compound	space group	functional	result
CaVF5	C2/c, monoclinic	r²SCAN+U	band gap pressure coefficient -4.4 meV/GPa; calculated dE_g/d ln V 0.35 eV; calculated derivative of the smallest direct gap with respect to ln V 0.35 eV; d ln μ/d ln V of the magnetic moment μ 0.08; hydrostatic bulk modulus 80.7 GPa
Ba3Mo2O6N2	R-3m, rhombohedral	DFT (r2SCAN)	VB1–VB2 splitting 0.00 eV
ZnIn2Ga	R3m, rhombohedral	DFT (r2SCAN)	worst-axis ρ_0λ 10.1 ×10⁻¹⁶ Ω m²
tilasite (CaMg(AsO4)F)	-	DFT (r2SCAN)	electron density-of-states effective mass 0.50 m0; effective conduction band density of states (300 K) 8.7e+18 cm^-3; CB1–CB2 separation 1.47 eV; m_h 6.1 m0; valence-band density-of-states effective mass 6.1 m0; valence band effective density of states N_v at 300 K 3.8e+20 cm^-3
K2Pd3As	R-3m, rhombohedral	DFT (r2SCAN)	bare plasma frequency ω_pl 3.54 eV; rms electron group velocity at E_F 6.47 ×10⁵ m/s; λ × ρ_0 25.5 ×10⁻¹⁶ Ω m²; plasma frequency along the direction where it is lowest 3.50 eV; highest plasma frequency ω_p in any direction 3.57 eV; resistivity × MFP along the best axis 25.3 ×10⁻¹⁶ Ω m²
Sc6Ge2Se3S	C2/m	DFT (r2SCAN)	mean ε2 over 800–2500 nm (interband only, no Drude term) 7.6
Ba2MgGa3Al4	P-4m2	DFT (r2SCAN)	Mg quadrupolar coupling magnitude 8.55 MHz; highest Mg NQR frequency 2.56 MHz
SrPu(BO3)2	R-3	r²SCAN+U	EFG V_zz (Sr) -4.34 ×10²¹ V/m²; η_Q(Sr) 0.00; Sr quadrupolar coupling magnitude 32.0 MHz; highest Sr NQR frequency 5.34 MHz; EFG V_zz (B) 2.64 ×10²¹ V/m²; η_Q(B) 0.00
C12H12GdNaO12	C222_1, orthorhombic	r²SCAN+rVV10	volume 10.2 A^3/atom
TaNi5Pt6	Cmmm, orthorhombic	DFT (r2SCAN)	closest Ni–Pt contact distance 2.61 Å; closest Ta–Pt contact distance 2.66 Å
Cr2S3	P2_1/m, monoclinic	DFT (r2SCAN)	⟨V_Bader⟩(Cr) 9.6 Å^3; ⟨V_Bader⟩(S) 22.9 Å^3
NbV5(PO4)6	P1	r²SCAN+U	average Bader charge of Nb 2.95 e; average Bader charge of V 1.90 e; average Bader charge of P 3.90 e; average Bader charge of O -1.49 e